Computed values

Q: What does rev-vdW-DF2 give for PtSCl2 (space group #2) (+1.2% biaxial strain parallel to (100))?
A: The E_strain is 0.323 meV per atom and the average of the two in-plane principal stresses (tension taken as positive) is 0.319 GPa.

Task: estimate the DFT (r2SCAN) result for CaSnC2O6 (space group R-3) (+3% biaxial strain in the (0001) plane).
Answer: E_strain 7.380 meV per atom and average of the two in-plane principal stresses (tension taken as positive) 3.139 GPa

Q: What does DFT (r2SCAN) give for 4H-Ge (+3% [0001] uniaxial strain, lateral dimensions fixed)?
A: The E_strain is 9.477 meV per atom and the applied uniaxial stress (σ > 0 for tension) is 4.653 GPa.

Task: estimate the PET-OMat-S+D3(BJ) (machine-learned potential) result for ordered In0.125Ga0.875Te0.25Se0.75 (space group #156) (under biaxial strain of +2.4% in the (0001) plane, other dimensions fixed).
Answer: E_strain 8.908 meV per atom and average of the two in-plane principal stresses (tension taken as positive) 2.134 GPa

Task: estimate the MACE-MPA-0 (machine-learned potential) result for Fe2Co2Cu5Au3 (space group #8) (under biaxial strain of -1.5% in the (001) plane, other dimensions fixed).
Answer: E_strain 6.193 meV per atom and average of the two in-plane principal stresses (tension taken as positive) -5.102 GPa

Task: estimate the hybrid DFT (HSE06) result for Ti4AlN3 (space group #194) (shear strain of +3.6% between the [1-100] and [11-20] directions).
Answer: E_strain 7.491 meV per atom and τ 5.962 GPa

Q: What does GFN1-xTB (tight binding) give for RhPt8 (space group #139) (+1.5% [001] uniaxial strain, lateral dimensions fixed)?
A: The E_strain is 3.152 meV per atom and the applied uniaxial stress (σ > 0 for tension) is 2.845 GPa.

Q: What does MACE-MPA-0 (machine-learned potential) give for LiCrO2 (space group C2/m) (+1.5% biaxial strain in the (001) plane, other dimensions held) (remark: doubtful)?
A: The E_strain is 4.854 meV per atom and the average of the two in-plane principal stresses (tension taken as positive) is 5.337 GPa.

Task: estimate the SevenNet-0+D3(BJ) (machine-learned potential) result for CdHfF6 (space group #123) (-1.5% biaxial strain parallel to (001)).
Answer: E_strain 6.486 meV per atom and average of the two in-plane principal stresses (tension taken as positive) -3.452 GPa

Q: What does DFT-LDA give for SrCaPb (space group #62) (shear strain of +3.6% between the [010] and [001] directions)?
A: The E_strain is 3.419 meV per atom and the τ is 0.918 GPa.

Q: What does GFN1-xTB (tight binding) give for ordered In0.25Al0.75P0.25As0.75 (space group #25) (-0.8% [001] uniaxial strain)?
A: The E_strain is 0.164 meV per atom and the applied uniaxial stress (σ > 0 for tension) is -0.278 GPa.

Task: estimate the DFT (r2SCAN) result for GaB2As3 (space group #186) (-0.5% biaxial strain parallel to (0001)).
Answer: E_strain 0.705 meV per atom and average of the two in-plane principal stresses (tension taken as positive) -1.310 GPa